DFT results

ordered Hf₀.₅Ti₁.₅N (space group No. 38) | r²SCAN | density 7.42 g cm⁻³ | energy relative to the most stable decomposition products 29 meV per atom | cohesive energy 6.41 eV/atom | electronic DOS g(E_F) 0.45 per eV per atom
Au₂Ge (space group No. 65) | r²SCAN | density 11.57 g cm⁻³ | energy relative to the most stable decomposition products 151 meV per atom | cohesive energy 3.42 eV/atom | electronic DOS g(E_F) 0.32 per eV per atom
CsEr₂Ag₃Te₅ (space group No. 63) | r2SCAN+rVV10 | density 7.06 g cm⁻³ | energy relative to the most stable decomposition products -9 meV per atom
Zn₃P₂S₈ (space group No. 5) | r²SCAN | density 2.93 g cm⁻³ | energy relative to the most stable decomposition products 114 meV per atom | cohesive energy 3.15 eV/atom
Ca16Mo15SiO48 (space group P-1) | r2SCAN+U | density 5.04 g cm⁻³ | energy relative to the most stable decomposition products 23 meV per atom
TiReSi (space group No. 189) | r²SCAN | density 10.18 g cm⁻³ | energy relative to the most stable decomposition products -221 meV per atom | cohesive energy 6.37 eV/atom | electronic DOS g(E_F) 0.21 per eV per atom
LaScSi (space group No. 139) | r²SCAN | density 4.57 g cm⁻³ | energy relative to the most stable decomposition products -27 meV per atom | cohesive energy 4.91 eV/atom | electronic DOS g(E_F) 0.55 per eV per atom
Bi₁₅GaV₁₆O₆₄ (space group No. 119) | r²SCAN | density 6.19 g cm⁻³ | energy relative to the most stable decomposition products 22 meV per atom | cohesive energy 5.17 eV/atom